{"formula": "a free-standing (101) film of 8 cation layers cut from polar orthorhombic (Pca21) Hf0.5Zr0.5O2", "case": "polar axis c, Hf and Zr in alternate planes, with 1 × (NH2⁻ added on the positive face and H⁺ added on the negative face) per 37 Å² cell", "xc": "r2SCAN+rVV10", "remark": "not checked against measurements", "effective CN in cation plane 7, counted from the surface toward which the polarization points": 6.5, "effective CN in cation plane 8, counted from the surface toward which the polarization points": 5.0}
{"formula": "unsupported (101) nanosheet comprising 8 cationic layers of orthorhombic Pca21-HfO2", "case": "polarization along c, H2O adsorbed on both sides, 4 per side per 36 Å² surface cell", "xc": "r2SCAN+rVV10", "remark": "not checked against measurements; it may have no barrier to the lower form; only metastable", "effective CN in cation plane 7, counted from the surface toward which the polarization points": 6.7, "effective CN in cation plane 8, counted from the surface toward which the polarization points": 6.5}